Simulation summary

crystal, system, method, remark, ¹⁷O a_iso [MHz], principal value of A(¹⁷O) with the smallest magnitude [MHz], intermediate-magnitude principal value of the ¹⁷O hyperfine tensor [MHz], principal ¹⁷O HFCC (largest in magnitude) [MHz]
amorphous Ga-Zn-O with Ga:Zn = 1:2, "O atom (neighbours Ga at 1.83 Å (which has 3 O), Ga at 1.91 Å (5 O), Zn at 1.98 Å (4 O); 2.83 Å from the defect) at an O vacancy (charge +1; the missing O was bonded to 3 Ga and 1 Zn; nearest metals Ga at 1.7 Å, Ga at 1.9 Å, Ga at 2.3 Å, Zn at 2.4 Å and Ga at 3.1 Å)", LAK on r2SCAN geometries, not checked against measurements; a learned potential made the glass; this form is never the stable one in HSE06, -48.1, -38.1, -38.6, -67.7